Computed values

silicon (Si), (Te<sub>Si</sub>–N<sub>i</sub>) defect complex, Cs geometry, charge q = +1
functional: HSE06 at r2SCAN's lattice
average N–Si bond length (3 bonds of the defect N, 64-site supercell, single k-point): 1.728 Å